| Formula | Symmetry | Case | Theory | Result |
|---|---|---|---|---|
| YMn₂B₆ | Immm | - | r2SCAN+DMFT at 600 K with a fixed double counting | resistivity's change with a tenth of the assumed scattering rate 58 % |
| Y2FeCo2 | Immm | j: 1.1, double counting: fixed, bands: r2scan, kelvin: 600 | r2SCAN+DMFT at 600 K with J = 1.1 eV and a fixed double counting | resistivity's change with a tenth of the assumed scattering rate 23 %; paramagnet's power factor at 600 K by DMFT 0.2 μW/(cm K²); paramagnet's electronic thermal conductivity at 600 K by DMFT 12.8 W/(m K) |
| orthorhombic FeCoP | Pnma, No. 62 | - | r2SCAN+DMFT at 600 K with a fixed double counting | resistivity's change with a tenth of the assumed scattering rate 6 %; paramagnet's power factor at 600 K by DMFT 0.1 μW/(cm K²); paramagnet's electronic thermal conductivity at 600 K by DMFT 6.8 W/(m K) |
| Fe7Ni5 | P4/mmm | double counting: fixed, bands: r2scan, kelvin: 600 | r2SCAN+DMFT at 600 K with a fixed double counting | resistivity's change with a tenth of the assumed scattering rate 7 %; paramagnet's power factor at 600 K by DMFT 0.1 μW/(cm K²); paramagnet's electronic thermal conductivity at 600 K by DMFT 18.7 W/(m K) |